Simulation summary

According to B2GP-PLYP-D3(BJ)//ωB97X-D3(BJ), the gas-phase dissociation FeI(CO)3 → FeI(CO)2 + CO (remark: not checked against measurements; a ground state's spin is unsure) has a bond cleavage energy at 0 K of 1.52 eV. According to transition-state theory with Eckart tunneling on PW6B95-D3(BJ)//ωB97X-D3(BJ), the gas-phase reaction RuCp2 + Si(NH2)4 → Ru(NH2)Cp + Si(NH2)3(cyclo[CHCHCHCHCH]) (second reactant: a molecular model of an amino group; surface modeled: silicon nitride) (remark: not checked against measurements; another of the model's groups binds in the highest saddle, which may lie too low) has a log10 of the bimolecular rate constant in cm³/(molecule·s) at 100 °C (high-pressure limit) of -55.0, a log10 of the bimolecular rate constant in cm³/(molecule·s) at 200 °C (high-pressure limit) of -46.2, a log10 of the bimolecular rate constant in cm³/(molecule·s) at 300 °C (high-pressure limit) of -40.6 and a log10 of the bimolecular rate constant in cm³/(molecule·s) at 400 °C (high-pressure limit) of -36.7. At the DD-r²SCAN level, the Hᵢ-Cᵢ complex in diamond (C) (most favourable atomic arrangement for each defect charge) shows a lowest eigenvalue of the elastic dipole tensor in charge state +1, with the Fermi level at the VBM (positive for lattice expansion) of 21.4 eV, a median eigenvalue of Pij for q = +1 and EF = Ev (positive = lattice expansion) of 27.1 eV and a largest principal elastic dipole component, q = +1, Fermi level referenced to and set at the VBM (positive sign for lattice dilation) of 62.0 eV. At the r2SCAN level, an O atom (bonded to 2 Ga and 1 Zn; 3.24 Å from the defect) at an O vacancy (charge +2; the missing O was bonded to 2 Ga and 1 Zn; nearest metals Zn at 1.9 Å, Ga at 2.2 Å, Zn at 2.5 Å, Zn at 2.6 Å and Ga at 2.9 Å) in amorphous indium gallium zinc oxide with an atomic ratio of In:Ga:Zn = 1:1:2 (remark: not checked against measurements; a learned potential made the glass; includes a lasting rearrangement of the glass; without the cell's charged background, about 0.2 eV higher per unit of positive charge; with the core hole its sign may differ) shows an initial-state O 1s core-level binding energy shift relative to the O average in the defect-free film of 0.07 eV and an O 1s binding energy shift without final-state effects, relative to the same atom in the absence of the defect of 0.31 eV. At the r²SCAN+rVV10 level, a free-standing (001) slab of polar orthorhombic (Pca21) Hf₀.₅Zr₀.₅O₂ with 3 cation layers (polar axis c, Hf and Zr in alternate planes, 1×2 cell, with 1 × (O²⁻ added on the positive face and O²⁻ taken off on the negative face) per 53 Å² cell, faces named by its polarization as cut) (remark: not checked against measurements; the film left that phase as it relaxed, and what it became depends on the search) shows a surface excess stress per side of the slab, parallel to the 5.04 Å cell axis (negative if compressive) of 0.10 N/m, a half the slab's total excess 2D stress perpendicular to the 5.04 Å lattice vector (tensile positive) of 2.25 N/m and a magnitude of the shear component of the excess stress per face along the 5.04 Å axis of 2.14 N/m. According to r²SCAN+rVV10, an As• defect bonded to one each of Al, Ga and In near the Al₂O₃/In₀.₅Ga₀.₅As(001) (As-terminated) interface (1.1 Å into the In0.5Ga0.5As from interface 1, the upper As-terminated (001) face of In0.5Ga0.5As against Al2O3, total charge 0, reaction: among the atoms of As• + HF, a step that breaks F-H and forms As-H) (remark: one path at one site in one model; not checked against measurements) has an initial-state energy, EIS, with the lone neutral dangling bond and HF in the gas phase as the energy zero of -0.16 eV, an EFS − E(DB⁰) − E(HF, gas) of -0.86 eV and a ΔE of reaction, isolated reactants to isolated products of 0.32 eV. According to HISS, O vacancy with added F near the amorphous SiO₂/amorphous InGaZnO₄ interface (2.2 Å into the a-InGaZnO₄ from interface 2) (remark: one site in one model; shallow levels aren't counted) has a thermodynamically stable charge state for all Fermi levels in the gap of amorphous InGaZnO₄ of 1 e. According to PBEsol + Boltzmann transport with a constant mean free path, Ba3 Cd2 Sb4 (space group C2/m, monoclinic) (structure optimized with r2SCAN, axes chosen so that a > c > b) (remark: the same calculation in r2SCAN missed its lab check; without dispersion, so weakly bound layers or chains may lie too far apart; so anisotropic that a polycrystal's value can lie far from the mean) has an apparent carrier concentration from the magnitude of the mean Hall coefficient at 295 K of 0.0976 ×10²² cm⁻³ and a Hall mobility at 295 K divided by the mean free path in nm of 5.04 cm²/Vs. At the RPBE level, a single Si vacancy at the mixed Sc/Si-terminated ScSi(001) surface (CrB type) (without surface reconstruction) (remark: not checked against measurements) shows an effective formation energy at 300 °C relative to the stoichiometric bulk crystal of 0.75 eV. At the r²SCAN on HSE06 geometries level, the point defect V_{Zr} in monoclinic ZrO₂ (space group P2₁/c, monoclinic) (charge -3, spin 1/2, about C1 symmetry, nucleus: Zr with 7 O at 2.07 to 2.25 Å, 3.2 Å from the atom with the most spin) (remark: this charge is never the stable one; the isotropic part is numerically unsure by about 3 MHz; the isotropic part lacks core polarization; in a test radical the isotropic part was over 25% off the all-electron value) shows a ⁹¹Zr isotropic hyperfine coupling constant of 2.31 MHz. At the PBEsol level, magnesium-doped Hf₀.₅Zr₀.₅O₂ in the polar Pca2_1 phase, Mg on 9.38% of cation sites with compensating V_O on 4.69% of O sites (mechanically free, single Zr₁₅Hf₁₄Mg₃O₆₁ SQS, monodomain, long axis as 1, polarization as 3, sign of P taken from the fluorite reference) (remark: not checked against measurements) shows an elastic modulus C44 of 60 GPa, an elastic modulus C55 of 55 GPa and an elastic modulus C66 of 83 GPa. At the r²SCAN+rVV10//rev-vdW-DF2 level, CH₃CHCH₂* dissociation to CH₃CHCH* + H* on the CoAl(110) surface exposing both Al and Co (remark: the same calculation in rev-vdW-DF2 missed its lab check; the slab's lower magnetic state isn't used) shows an activation energy (Ea) relative to the adsorbed reactant state of 0.27 eV and an apparent activation energy relative to the gas-phase reactant of -1.40 eV. At the RPBE//r²SCAN+rVV10 level, the reaction Al(CH3)2* → AlCH3* + CH3* (decomposition of an adsorbed fragment; the group's CH3 moves to a surface Si atom that is three or more bonds from its site, and its Al atom bonds to a surface Si atom that is two bonds from its site) at the two atoms of one dimer (Si-Al(CH3)2 and Si-CH3) on Si(001)-(2×1) with no spectator adsorbates around the reaction site (A = 2.36 nm² per surface cell) (remark: not checked against measurements; a state with two lone dangling bonds may have a lower, spin-polarized form; the surface rearranged as it relaxed) shows an energy change of the reaction of -0.72 eV. According to transition-state theory on r²SCAN+rVV10, RuO4 adsorbed on bare C54-TiSi2(001) (1.57 nm² cell, gas at 10 Pa) (remark: not checked against measurements; includes a rearrangement of the surface; the adsorbed molecule has a nearly broken bond; the slab has a lower form) has a log10 of the fractional coverage of physisorbed or chemisorbed intact molecules in equilibrium with the gas at 250 °C, not counting reactions of 0.0. At the vdW-DF2 level, Zr(NEtMe)4 adsorbed on bare TiN(100) (coverage 0.56 per nm², intact) (remark: the same calculation in r2SCAN+rVV10 missed its lab check) shows an electronic adsorption energy ΔE_ads, exothermic negative of -1.66 eV. At the r2SCAN level, sigma-5 (210)[001] symmetric tilt grain boundary in fcc Rh with P impurity (areal solute density 1/0.81 nm⁻²) (remark: this method missed its lab check) shows an energy change on moving the solute from a substitutional site in bulk Rh to the most stable segregation site of -1.89 eV.